mBEEF run on famatinite Cu3SbS4 (space group I-42m), -2% uniaxial strain along [100] finished: D(E) averaged from about 0.2 eV below to about 0.2 eV above EF = 0.150 states/eV per atom
PBEsol run on Ta4NbW (space group C2/m, No. 12) (remark: without LO-TO splitting) finished: highest optical phonon frequency at Γ = 210 cm⁻¹
optPBE-vdW run on La2YF3Br6 (space group C2/m, No. 12) (remark: doubtful) finished: reciprocal of the direction-averaged inverse hole effective mass = 1.781 m0
r2SCAN run on YNbSe4 (space group C2/c, No. 15), +1% biaxial strain in the (010) plane finished: calculated smallest direct gap = 0.358 eV